Simulation summary

bare β-Ga2O3(010), surface Ga atom (bonded to 5 O; 1.7 Å below the adsorbate-free surface's top heavy atom) beside intact adsorbed hexafluoroacetylacetone (enol), coverage 0.73 per nm² | r²SCAN ΔSCF on r²SCAN+rVV10 geometries (remark: its lab check passed, but had no case like this; the surface is metastable, as it has a lower form; its calibration, in a metal, may not carry over; at best metastable, as a reacted form is lower; a bond of the surface opens) | Ga 2p3/2 core ionization energy (relative to the vacuum level of the surface with no adsorbate, calibrated using one experimental peak): 1123.14 eV
bare, unpassivated (10-10) GaN, surface Ga atom (bonded to 3 N, and to O of the adsorbate; level with the adsorbate-free surface's top heavy atom) beside intact adsorbed CoCp(CO)2, adsorbate coverage of 1.01 per nm² | PBEsol ΔSCF on r²SCAN+rVV10 geometries (remark: its lab check passed, but had no case like this; its calibration, in a metal, may not carry over) | Ga 2p3/2 core ionization energy (relative to the vacuum level of the surface with no adsorbate, calibrated using one experimental peak): 1121.95 eV